Simulation summary

monoclinic CdSnZn2Te4 (space group C2/m); r2SCAN; volume 26.5 Å³/atom
tetragonal BaGa3Si (space group I4mm); TM; near-Fermi-level density of states (DOS, window half-width ≈ 0.4 eV) 0.255 states/eV per atom
hexagonal BiCuO2 (space group P63/mmc); DD-RSH-CAM; theoretical bandgap 2.25 eV
monoclinic CuScO2 (space group C2/m); PET-OMAD-S (machine-learned potential); incompressibility 143 GPa